| crystal | symmetry | case | theory | remark | result | lab value |
|---|---|---|---|---|---|---|
| L10 NiFe | P4/mmm | input structure: Cmmm, No. 65 | DFT (LDA) | - | DOS near E_F (about ±0.2 eV) 0.601 states/eV per atom; ⟨v_F⟩ 4.709 10⁵ m/s; electron spin polarization in an energy window around E_F -37.71 %; maximum local spin moment 2.643 μ_B; relative energy E_rel vs. the CsCl-type polymorph -177.3 meV atom⁻¹ | Fe0.5Ni0.5 (alloy, Fm-3m): ordered moment = 2.54 μB (single crystal, for Fe, 300 K, disordered, neutron scattering) |
| tantalum monosulfide | P6_3/mmc | - | DFT (r2SCAN) | - | DOS near E_F (about ±0.2 eV) 0.579 states/eV per atom; ⟨v_F⟩ 6.226 10⁵ m/s | - |
| AuInClBr | Amm2 | - | optB88-vdW | doubtful | DOS near E_F (about ±0.2 eV) 0.125 states/eV per atom | - |
| ScAuSi | P-6m2 | biaxially strained by -1.5% in the (0001) plane, cell otherwise fixed | SCAN | doubtful: the average over energy may be far from the value at the Fermi level itself, and can even change the other way | DOS near E_F (about ±0.2 eV) 0.236 states/eV per atom | - |
| ordered Zr0.6Ti0.4N | C2/m | - | DFT (r2SCAN) | - | DOS near E_F (about ±0.2 eV) 0.384 states/eV per atom | - |
| Ag5CuSn2 | Pmm2 | uniaxially strained by +0.75% along [100] | PW91 | - | DOS near E_F (about ±0.2 eV) 0.266 states/eV per atom | - |
| B1 indium(III) nitride | - | - | PW91 | doubtful | DOS near E_F (about ±0.2 eV) 0.018 states/eV per atom | - |
| InSnO3Br | Pmmm | +2.4% biaxial strain in the (001) plane | DFT (r2SCAN) | doubtful | DOS near E_F (about ±0.2 eV) 0.101 states/eV per atom | - |
| HfZrTiN3 | P3m1 | - | vdW-DF2 | doubtful: the k-mesh, or the interpolation on it, may be too coarse | DOS near E_F (about ±0.2 eV) 0.348 states/eV per atom | - |
| Hf3Zn | Pmm2 | - | DFT (PBE) | - | DOS near E_F (about ±0.2 eV) 0.919 states/eV per atom; ⟨v_F⟩ 2.081 10⁵ m/s | - |
| ordered PdGe0.5Si0.5 | P4mm | strained +0.75% in shear between [110] and [001] | DFT (PBE) | - | DOS near E_F (about ±0.2 eV) 0.252 states/eV per atom; ⟨v_F⟩ 7.343 10⁵ m/s; elastic strain energy 0.165 meV atom⁻¹; shear stress 0.459 GPa | - |
| TiTa3 | R-3m | same cell size and shape as TiMo3 | PW91 | - | DOS near E_F (about ±0.2 eV) 1.377 states/eV per atom; ⟨v_F⟩ 4.534 10⁵ m/s | - |
| ordered W0.5Mo0.5Si2 | C2/m | under uniaxial strain of +3% in the [001] direction, other dimensions fixed | DFT (PBEsol) | - | DOS near E_F (about ±0.2 eV) 0.098 states/eV per atom; elastic strain energy 14.93 meV atom⁻¹; uniaxial tensile stress (negative in compression) 11.75 GPa | - |
| B2 YZn | - | at a pressure of 6 GPa | PBE+SOC | - | DOS near E_F (about ±0.2 eV) 1.135 states/eV per atom; ⟨v_F⟩ 2.848 10⁵ m/s | - |
| TiPtCuAl3 | Amm2 | - | DFT (r2SCAN) | - | DOS near E_F (about ±0.2 eV) 0.426 states/eV per atom | - |
| dimanganese phosphide | P-62m | - | DFT (PBEsol) | - | DOS near E_F (about ±0.2 eV) 0.871 states/eV per atom; electron spin polarization in an energy window around E_F 46.08 %; maximum local spin moment 2.429 μ_B | ordered moment = 0.02 μB (hexagonal, for Mn, 4.2 K, Mn I site) |